Computed values

r2SCAN+rVV10 shifted to the HSE06 gap run on Ga2 S3 [#8] finished: refractive index at 589 nm for light polarized along b = 2.33, n (λ = 589 nm, E at 7° to a) = 2.35, refractive index at 589 nm for light polarized nearly perpendicular to the ab plane = 2.40
DFT (r2SCAN) run on Bi1 P2 Sc6 Te3 [#12] finished: n(Sc 3d) per atom summed over filled states = 1.9, occupied Sc 3d band centre relative to EF = -2.73 eV, n(Bi 6s) per atom summed over filled states = 1.6, occupied Bi 6s band centre relative to EF = -11.40 eV, n(Bi 6p) per atom summed over filled states = 4.0, occupied Bi 6p band centre relative to EF = -2.79 eV